Calculated properties

La6SiP2Se3 [C2/m], neutral Si antisite on the Se site (Si_Se) (site 1 of 2), 36-atom simulation cell / HSE06 / electronic density of states near the Fermi level (within about 0.4 eV): 0.238 states/eV per atom
Sc4Ni3Sn intermetallic [C2/m] / LDA / electronic density of states near the Fermi level (within about 0.4 eV): 0.736 states/eV per atom
ZrCo2BSi [I4mm], Al incorporated on the B sublattice (Al_B), 1 of 5 replaced / r²SCAN / electronic density of states near the Fermi level (within about 0.4 eV): 0.474 states/eV per atom
AgGa2Al5 intermetallic [C2/m], Pt incorporated on the Ag sublattice (Pt_Ag), 1 of 4 replaced / PBEsol / electronic density of states near the Fermi level (within about 0.4 eV): 0.354 states/eV per atom
Ta3NbMo4 [P4/mmm], V substituting for Nb, 1 in 4 / PBEsol / electronic density of states near the Fermi level (within about 0.4 eV): 0.695 states/eV per atom
Ba5SrZn6Ga2 [P1], middle pair / r²SCAN / electronic density of states near the Fermi level (within about 0.4 eV): 0.774 states/eV per atom / pair interaction energy (negative = attractive): 0.000 eV
indium gallium telluride In2GaTe3 [P-3m1], Sn incorporated on the Ga sublattice (Sn_Ga), 1 of 4 replaced / r²SCAN / electronic density of states near the Fermi level (within about 0.4 eV): 0.429 states/eV per atom
WMo2VSe8 [P3m1], Bi substituting for Mo (site 2 of 2), 1 in 6 / rVV10 / electronic density of states near the Fermi level (within about 0.4 eV): 0.275 states/eV per atom / degree of spin polarisation around EF: -16.26 % / total spin magnetic moment of the cell: 2.762 μB / maximum atom-resolved spin moment: 0.941 μB
calcium platinum boride CaPt3B [P4mm], S incorporated on the B sublattice (S_B), 1 of 8 replaced / mBEEF / electronic density of states near the Fermi level (within about 0.4 eV): 0.309 states/eV per atom
CoGaSn intermetallic [F-43m], Si incorporated on the Ga sublattice (Si_Ga), 1 of 8 replaced / LDA / electronic density of states near the Fermi level (within about 0.4 eV): 0.677 states/eV per atom
Ti [P6/mmm], Al substituting for Ti (14-fold site), 1 in 36 / SOGGA11 / electronic density of states near the Fermi level (within about 0.4 eV): 1.139 states/eV per atom
molybdenum mononitride [P63/mmc], F incorporated on the N sublattice (F_N), 1 of 16 replaced / PBEsol / electronic density of states near the Fermi level (within about 0.4 eV): 0.460 states/eV per atom
niobium nickel silicide NbNiSi2 [P4/nmm], neutral Si antisite on the Nb site (Si_Nb), 32-atom simulation cell / OFR2 / electronic density of states near the Fermi level (within about 0.4 eV): 0.539 states/eV per atom / degree of spin polarisation around EF: -8.91 % / maximum atom-resolved spin moment: 0.263 μB
Ta3W3Mo2 intermetallic [Amm2] / r2SCAN+SOC / electronic density of states near the Fermi level (within about 0.4 eV): 0.571 states/eV per atom
YPt9Ga2 intermetallic [P4/mmm], neutral Pt vacancy defect (Vac_Pt) (site 4 of 4), 24-atom simulation cell / r²SCAN / electronic density of states near the Fermi level (within about 0.4 eV): 0.552 states/eV per atom
RuPd3Si4 [Pm] / r²SCAN / electronic density of states near the Fermi level (within about 0.4 eV): 0.267 states/eV per atom
HfTiFe2Ir2Ga2 [P-4m2] / TPSS / electronic density of states near the Fermi level (within about 0.4 eV): 0.319 states/eV per atom
Ca2LaIn9 [P4/mmm], Sc substituting for Ca, 1 in 4 / r²SCAN / electronic density of states near the Fermi level (within about 0.4 eV): 0.471 states/eV per atom
ordered YTe0.5Se0.5 [P63/mmc], I incorporated on the Se sublattice (I_Se), 1 of 8 replaced / rev-vdW-DF2 / electronic density of states near the Fermi level (within about 0.4 eV): 0.420 states/eV per atom
Au5Ag2Zn5 intermetallic [C2/m] / r2SCAN+D4 / electronic density of states near the Fermi level (within about 0.4 eV): 0.271 states/eV per atom
Zr5C4N [Immm], neutral C vacancy (site 2 of 2), 30-atom cell / HSE06 / electronic density of states near the Fermi level (within about 0.4 eV): 0.169 states/eV per atom
Zr2Pd9Zn intermetallic [P4/mmm], Sc incorporated on the Zr sublattice (Sc_Zr), 1 of 4 replaced / LDA / electronic density of states near the Fermi level (within about 0.4 eV): 0.573 states/eV per atom
Sn2Si4C3Ge3 [Pm], neutral Si antisite on the Sn site (Si_Sn) (next to 1 C), 24-atom simulation cell / AM05 / electronic density of states near the Fermi level (within about 0.4 eV): 0.230 states/eV per atom
AgO [P42/mmc] / HSE06 / electronic density of states near the Fermi level (within about 0.4 eV): 0.331 states/eV per atom / modulus of rigidity (Hill average): 7.97 GPa / isotropic Young's modulus in the Voigt–Reuss–Hill (VRH) scheme: 23.37 GPa / second-order elastic constant C11: 116.7 GPa / second-order elastic constant C12: 108.6 GPa / second-order elastic constant C13: 106.7 GPa